compound & symmetry & method & energy width ΔE of the hyperbolic window [eV] & mean imaginary part of the interband dielectric function from 800 to 2500 nm \\
\hline
BaMg3In3 & No. 59 & r²SCAN & 0.00 & 30 \\